Calculations on Ga₇InSSe₇ (P3m1) (under biaxial strain of +2% in the (0001) plane) with PBEsol+D3(BJ) yield a computed lowest direct band-gap energy E_dir of 0.449 eV. With mBEEF, we obtain for AgCuO₄Se (I4̄) (with the lattice vectors of AgCuSO₄) a density of electronic states g(E) within roughly 0.2 eV on either side of the Fermi level of 0.229 states/eV per atom. Calculations on Pt₂SSe₅Ti (P3m1) (under biaxial strain of +2% in the (0001) plane) with GFN1-xTB (tight binding) (remark: doubtful: it relaxed to a cell whose proportions differ from the given one's by over 8%) yield a density of electronic states g(E) within roughly 0.2 eV on either side of the Fermi level of 1.215 states/eV per atom, an E_strained − E_unstrained of 4.565 meV atom⁻¹ and an average of the two in-plane principal stresses (tension taken as positive) of 1.970 GPa. With HSE06+D3(BJ), we obtain for TaNbTe (P4mm) an atomic volume of 19.7 Å³ per atom.